First-principles data

We ran HSE06 hybrid DFT on carbon substituting for oxygen near the interface of amorphous SiO<sub>2</sub> on amorphous InGaZnO<sub>4</sub> (2.5 Å into the a-InGaZnO<sub>4</sub> from interface 2) (remark: one site in one model; one charge is only metastable; includes a wider rearrangement of the stack; its depth differs with its charge; this method missed its lab check) and found that its thermodynamic transition level ε(+2/+1) relative to the valence band maximum of amorphous InGaZnO<sub>4</sub> is 3.78 eV.